fluorite PtAl2(110) under a thin melt-quenched Al2O3 layer, surface cell of 148 Å², layer of 51 atoms/nm², ensemble average over 2 samples
functional: r²SCAN
remark: not checked against measurements; a learned potential made the layer
fraction of reflected electrons that keep their in-plane wavevector: 0.30
fraction of electrons reflected into another band: 0.53